Simulation summary

α-cristobalite SiO2(101) at 4.9 NH2/nm², etch step (*O)3SiF + HF(g) + H2O(g) → (*O)2SiF2 + *OH + H2O(g) (HF breaking the Si-O back bond, with H2O as the proton's relay), lateral cell size: 1.63 nm²; HSE06-D3(BJ)//r²SCAN+rVV10 with a ωB97M-V cluster correction (remark: r2SCAN+rVV10 missed its lab check on barriers; a proton is already shared or passed in the adsorbed state; other bonds change too; the surface is metastable, as it has a lower form); E(TS) − E(adsorbed reactants) 1.31 eV